According to r2SCAN+rVV10, a (100) slab of AgCu2TaSe4 [P-42m] (outermost layer half a layer of Cu, subsurface 2 Se, from the bulk band edges) has an EA of 3.0 eV.
At the HSE06 level, a (001) slab of cadmium germanium nitride [I-42d] (outermost layer half a layer of N, subsurface CdGe, from the bulk band edges) shows an EA of 5.4 eV.
According to HSE06, a (010) slab of SnP4O12 [Pbcn] (outermost layer SnP2O4, subsurface 2 O, from the bulk band edges) has an EA of 3.9 eV.
According to r2SCAN+rVV10, the (100) surface of HgZn3Te4 [Pmn21] (ending in Te over 2 Zn, from the bulk band edges) has an EA of 4.0 eV.
According to HSE06, a (010) slab of MgAlON [Pca2_1] (outermost layer MgO, subsurface AlN, from the bulk band edges) has an EA of 0.5 eV.
According to HSE06, a (110) slab of lithium hexatitanate [C2/m] (outermost layer O, subsurface O and TiO, from the bulk band edges) has an EA of 3.4 eV.
According to HSE06, a (100) slab of GaAlP2 [P-4m2] (outermost layer GaP, subsurface AlP, from the bulk band edges) has an EA of 3.8 eV.
According to HSE06, the (001) surface of defect chalcopyrite ZnGa2Te4 [I-4] (ending in half a plane of Ga over 2 Te, from the bulk band edges) has an EA of 3.5 eV.
According to HSE06, the (10-11) surface of TbFe3(BO3)4 [R32] (ending in 2 O over Fe, from the bulk band edges) (remark: 4f levels left out) has an EA of 4.6 eV.
At the r²SCAN level, a (110) slab of Ca2Ru3O8 [C2/m] (outermost layer O, subsurface O and Ca, from the bulk band edges) shows an EA of 4.1 eV.
At the HSE06 level, a (100) slab of Ru2Ge3 [Pbcn] (outermost layer Ge, subsurface 2 Ru, from the bulk band edges) shows an EA of 3.7 eV.
At the HSE06 level, a (111) slab of Cu2ZnO4 [Fd-3m] (outermost layer Zn, subsurface 3 O, from the bulk band edges) shows an EA of 7.0 eV.
According to HSE06, a (100) slab of SrCuV2O7 [Pnma] (outermost layer O, subsurface O and V, from the bulk band edges) has an EA of 6.1 eV.
According to r²SCAN, a (112) slab of Ba3Cu2O5 [Immm] (outermost layer BaO, subsurface Cu, from the bulk band edges) has an EA of 2.2 eV.
At the HSE06 level, a (100) slab of calcium arsenate fluoride [P-1] (outermost layer half a layer of Ca, subsurface O, from the bulk band edges) shows an EA of 1.4 eV.
At the r2SCAN+rVV10 level, the (100) surface of Ga2Te5 [I4/m] (ending in Te over Te and Ga2Te, from the bulk band edges) shows an EA of 4.6 eV.
According to r²SCAN, the (10-11) surface of Ba4RhO6 [R-3c] (ending in half a plane of Ba over 2 O, from the bulk band edges) (remark: The ionisation energy lies outside the usual range, so it may be wrong) has an EA of 3.7 eV.
At the r²SCAN level, a (001) slab of cobalt diphosphide [P2_1/c] (outermost layer P, subsurface P and Co, from the bulk band edges) shows an EA of 4.8 eV.
At the HSE06 level, a (10-14) slab of CdZnSeS [R3m] (outermost layer Zn, subsurface Se, from the bulk band edges) shows an EA of 4.8 eV.
According to HSE06, a (010) slab of Mg3VO4 [Cmmm] (outermost layer MgVO2, subsurface Mg2O2, from the bulk band edges) has an EA of -0.5 eV.
According to r2SCAN+U, a (010) slab of mullite-type Bi2Fe2Ga2O9 (outermost layer Bi, subsurface 2 O and Ga, from the bulk band edges) has an EA of 3.5 eV.
At the HSE06 level, a (010) slab of AgCd2GaS4 [Pmn2_1] (outermost layer S, subsurface Ag, from the bulk band edges) shows an EA of 4.6 eV.
According to HSE06, a (001) slab of C8H6Br2CdN4 [Cmcm] (outermost layer Br, subsurface CdC8N4H6, from the bulk band edges) has an EA of 5.0 eV.
According to HSE06, a (100) slab of tetragonal hafnium dioxide (outermost layer half a layer of HfO2, subsurface HfO2, from the bulk band edges) has an EA of 0.9 eV. Experimentally, HfO2 (phase not stated) has an electron affinity of 2.5 eV.